First-principles data

Crystal, Symmetry, Case, Functional, Remark, Result, measured
orthorhombic CsBaBr3, "Pnma, no. 62", -, DFT (LDA), -, volume 41 Å³ per atom, -
RbNa2MnF5, P4/mbm, -, DFT-r2SCAN, -, largest spin moment on one atom 4.530 μB, -
cubic BaSrTiZrO6, "F-43m, no. 216", -, DFT-HSE06, -, calculated smallest direct gap 3.935 eV, -
monoclinic GeSiO4, "P21, no. 4", -, DFT-PBEsol, -, electron effective mass 0.54 electron masses, -
cubic PtSe, "Fm-3m, no. 225", -, DFT-PBEsol, -, elastic constant C44 10.46 GPa; Poisson's ratio (Hill average) 0.401, -
β-Sn3N4, P63/m, started as P63/m, DFT-r2SCAN, -, volume 17 Å³ per atom, -
rhombohedral SnGeCS, "R3m, no. 160", at 8 GPa, DFT-PBEsol, -, lattice constant a 3.947 Å; lattice constant c 15.23 Å; density 5.709 g/cm³; mean distance to the nearest neighbour 2.151 Å; shortest distance from C to its first shell of neighbours 2.007 Å; longest distance from C to its first shell of neighbours 2.007 Å, -
diamond cubic Si, Fd-3m, -, DFT-PBE, -, calculated band gap 0.6 eV, band gap 1.11 eV (300 K)
rhombohedral RuIr3O8, "R-3, no. 148", -, rSCAN, doubtful: it includes the strain energy of another functional's geometry, formation energy -0.9 eV per atom, -
tetragonal TiO2, "P42/nmc, no. 137", -, DFT (LDA), -, calculated smallest direct gap 2.385 eV, "TiO2 (anatase, I41/amd): smallest direct gap 3.5 eV"
trigonal B2NP, "P3m1, no. 156", -, MACE-MPA-0 (machine-learned potential), -, lowest optical phonon at the zone centre (negative if imaginary) 270.1 cm⁻¹, -
TiNbGe2, Cmmm, -, DFT-PBEsol, -, volume 16 Å³ per atom, -